First-principles data

HSE06 on r²SCAN geometries run on an extra Cu atom in organosilicate glass (SiCOH) with two methyl groups to three Si, mean over cells' lowest sites (remark: not checked against measurements; the glass is a bond-switching model) finished: double donor level (2+/+) above E_v = 0.60 eV, transition level (+/−) above E_v = 4.85 eV